{"formula": "Ba6Au3SbAs2", "sg": "Immm", "xc": "r²SCAN+D4", "E_mix (ref. Ba2AuSb and Ba2AuAs, both Fm-3m) [meV/atom]": 0.672}